Computed values

## Cu$_{2}$In$_{2}$NiPdZr$_{2}$ [P$\bar{4}$m2]
HSE12s results
calculated band gap: 0.00 eV

## As$_{4}$Ga$_{3}$In$_{2}$Sb [R3m], -2% (0001) biaxial strain
r²SCAN+SOC results
calculated band gap: 0.00 eV

## rhombohedral barium bismuthate [R$\bar{3}$]
v2-sregTM results
remark: doubtful: the cell's symmetry or starting geometry may have kept it from a lower structure
calculated band gap: 0.33 eV

## Mg2Rh4GaSi [P4/mmm]
WC results
calculated band gap: 0.00 eV

## Ba$_{2}$O$_{8}$Sn$_{3}$ [C2/m]
PBEsol+D3 results
calculated band gap: 2.01 eV

## Al$_{3}$Rh$_{4}$Ti [I4/mmm]
HSE06 results
calculated band gap: 0.00 eV

## Al$_{2}$In$_{2}$P$_{3}$Sb [R3m], +1% (11$\bar{2}$0) biaxial strain
evGW@r²SCAN results
calculated band gap: 1.30 eV

## PdAuAgIn [I-4m2], -3.6% biaxial strain in the (100) plane
HISS results
calculated band gap: 0.00 eV

## CoCrSiV [F$\bar{4}$3m]
HSE06 results
remark: doubtful
calculated band gap: 1.02 eV

## BaNbO$_{6}$Ta [Cm], +1.5% [001] uniaxial strain
HSE06 results
calculated band gap: 5.19 eV

## As$_{2}$Ga$_{5}$N$_{2}$P [R3m]
HSEsol results
calculated band gap: 0.00 eV

## BaHfP2O8 [C2/m], +0.75% uniaxial strain along [001]
DD-PBE0+SOC results
calculated band gap: 8.66 eV

## AuMoRu [I4mm]
LDA results
calculated band gap: 0.00 eV

## BaGaPt [P$\bar{6}$m2]
MGGAC results
calculated band gap: 0.00 eV

## La2TeS [R-3m]
optB88-vdW results
calculated band gap: 0.00 eV

## CHfN$_{2}$Ti$_{6}$Zr$_{2}$ [Cm]
r2SCAN results
calculated band gap: 0.00 eV